First-principles data

When the (102) surface of AgCu2SbS4 in I-42m is calculated with r²SCAN, the work function is 5.6 eV.